DFT results

Compound  Case  Functional  Remark  Result
amorphous In-Ga-Zn oxide (In:Ga:Zn = 1:2:1)  Ga atom (bonded to 5 O; 3.85 Å from the defect) at interstitial H (charge -1; as H on metal; nearest metals Ga at 1.7 Å, Zn at 1.7 Å, Ga at 2.5 Å, Zn at 2.7 Å and Ga at 3.0 Å)  LAK on r²SCAN geometries  such values missed their lab check; a learned potential made the glass; usually not the lowest form at this charge; includes a lasting rearrangement of the glass  nuclear quadrupole coupling constant C_Q of ⁷¹Ga -10.6 MHz
a-InGaZnO4  Ga atom (bonded to 4 O; 2.61 Å from the defect) at interstitial H (charge +1; as a hydroxyl; nearest metals Zn at 2.3 Å, In at 2.5 Å, Zn at 2.6 Å, Ga at 2.6 Å and Zn at 2.8 Å)  r2SCAN  such values missed their lab check; a learned potential made the glass  nuclear quadrupole coupling constant C_Q of ⁷¹Ga 18.4 MHz; electric-field-gradient (EFG) asymmetry η 0.76